{"compound": "Fe5 Ni2", "space_group": "I4/mmm, no. 139", "method": "r²SCAN", "enthalpy of formation [eV/atom]": -0.04}
{"compound": "Al2 In1 N3", "space_group": "Cmc21, no. 36", "method": "r²SCAN", "enthalpy of formation [eV/atom]": -1.11}
{"compound": "S1 Se1 Tl1", "space_group": "C2, no. 5", "method": "r2SCAN+rVV10", "enthalpy of formation [eV/atom]": -0.19}
{"compound": "glaucochroite (CaMnSiO4)", "method": "r2SCAN+U", "enthalpy of formation [eV/atom]": -2.99}
{"compound": "FeSi-type manganese monosilicide", "method": "r²SCAN", "enthalpy of formation [eV/atom]": -0.33, "experiment": "formation enthalpy = -58.8 kJ/mol (298 K)"}
{"compound": "lithium pyrosilicate", "space_group": "P-421m, no. 113", "method": "r²SCAN", "enthalpy of formation [eV/atom]": -2.61}
{"compound": "tetragonal scheelite bismuth vanadate", "method": "r²SCAN", "enthalpy of formation [eV/atom]": -2.12}
{"compound": "Na6(PO4)2·H2O", "space_group": "C2/c, no. 15", "method": "r2SCAN+rVV10", "enthalpy of formation [eV/atom]": -2.21}
{"compound": "ilmenite-type CuVO3", "space_group": "R-3", "method": "r2SCAN+U", "enthalpy of formation [eV/atom]": -1.80}
{"compound": "Tl4Ni7(PO4)6", "space_group": "Cm", "method": "r2SCAN+U", "enthalpy of formation [eV/atom]": -1.94}
{"compound": "Mg1 O5 Sn2", "space_group": "Cmcm, no. 63", "method": "r²SCAN", "enthalpy of formation [eV/atom]": -2.09}
{"compound": "Ti2TcCo", "space_group": "Fm-3m", "method": "r²SCAN", "enthalpy of formation [eV/atom]": -0.51}
{"compound": "Al1 La3 S6", "space_group": "Cmc21, no. 36", "method": "r²SCAN", "enthalpy of formation [eV/atom]": -2.23}
{"compound": "Co1 Fe6 Ge1", "space_group": "R-3m, no. 166", "method": "r²SCAN", "enthalpy of formation [eV/atom]": -0.09}
{"compound": "Bi2 Cl1 F5", "space_group": "P21/m, no. 11", "method": "r2SCAN+rVV10", "enthalpy of formation [eV/atom]": -2.40}
{"compound": "Al2 Fe3 Ga1", "space_group": "Pmmm, no. 47", "method": "r²SCAN", "enthalpy of formation [eV/atom]": -0.16}